Computed values

1. CaRhSi (P4/nmm, No. 129), (100) face, t_film = 6.1 Å: DFT (LDA) (remark: doubtful: it includes the strain energy of another functional's geometry) surface energy 1.4 J/m2
2. Ag₃BrI₂ (Cm, No. 8), neutral interstitial O atom, 30 atoms per supercell, pure elements as reference: DFT-r2SCAN formation energy 0.9 eV
3. RbLiSnCl6 (P312), (11-20) surface, 13.0 Å film: PBEsol+D3(BJ) computed band gap 1.1 eV
4. Sc2GaAl2N5 (F222): DFT-HSE06 volume 12 Å³/atom